DFT results

Within r²SCAN with HSE06 band edges, a cobalt-on-scandium substitution in wolframite-type scandium tantalate (space group P2/c) is found to have an acceptor level (0/−) above E_v of 2.30 eV, an acceptor level (0/−) below E_c of 3.50 eV, a double acceptor level (−/2−) above E_v of 4.95 eV and a double acceptor level (−/2−) below E_c of 0.85 eV. Within DFT (r2SCAN), the (1 1 1) facet of D03 Cu3Sn (outermost layer half a plane of Cu, subsurface Cu and Sn) is found to have a half the trace of the surface stress tensor (tensile positive) of 1.3 N/m. A nitrogen self-interstitial in β-germanium nitride was studied in hybrid DFT (HSE06) (remark: further charges may be stable), where its transition level (3+/+) above E_v equals 0.80 eV, its transition level (3+/+) below E_c equals 2.90 eV, its donor level (+/0) above E_v equals 1.85 eV, its donor level (+/0) below E_c equals 1.85 eV, its acceptor level (0/−) above E_v equals 2.18 eV and its acceptor level (0/−) below E_c equals 1.52 eV. Oxygen on the nitrogen site paired with a boron-on-silicon substitution in Si2N2O (disilicon dinitride oxide) (space group Cmc21) was studied in PBE0, where its donor level (+/0) above E_v equals 0.41 eV and its transition level (0/2−) above E_v equals 6.11 eV. Within r²SCAN+rVV10 with HSE06 band edges, a barium-on-potassium substitution in KCuS (space group Pnma) (growth conditions giving the lowest defect formation energy) is found to have a formation energy for E_F in the middle of the band gap of 1.24 eV. The (100) surface of Ba4Hf3TiO12 (space group Amm2) (ending in BaO over TiO2, from the bulk band edges) was studied in DFT (r2SCAN), where its E_vac − E_VBM equals 3.44 eV. Cu6MgO8 (space group Fm-3m) was studied in DFT (r2SCAN), where its Cu–O nearest-neighbor distance equals 1.88 Å and its Mg–O nearest-neighbor distance equals 2.20 Å. Germanium hopping between interstitial positions in wurtzite aluminum nitride (net charge +4) was studied in RPA+ on r²SCAN's orbitals (remark: In r2SCAN a form with the displaced host atom further from the guest, or the host further rearranged, lies up to 0.5 eV below the lowest compact form; this method missed its lab check), where its hopping barrier within the (0 0 1) plane equals 2.62 eV. The (100) surface of BaSnGeO5 (space group C2/c) (ending in O over O and BaSnGeO, from the bulk band edges) was studied in hybrid DFT (HSE06), where its CBM depth below vacuum equals 3.41 eV. Within r²SCAN with HSE06 band edges, interstitial H in Al4SnO7 (space group Pmn21) (in the growth that favours it most) is found to have a formation energy for E_F in the middle of the band gap of 0.95 eV. Within r²SCAN+rVV10, the (0 1 1) facet of BaCu2SnSe4 (CBTSe) (space group Ama2) (outermost layer Se, subsurface Ba2Se2 and, on the other side, outermost layer Se, subsurface 2 Cu) is found to have a surface energy averaged over both terminations of 0.54 J/m² and a tensile surface stress averaged over both faces and all in-plane directions of 0.3 N/m. A tin-on-indium substitution in ZnInGeAs3 (space group Cm) was studied in r²SCAN+rVV10 with HSE06 band edges, where its donor level (+/0) above E_v equals 0.30 eV and its donor level (+/0) below E_c equals 0.00 eV.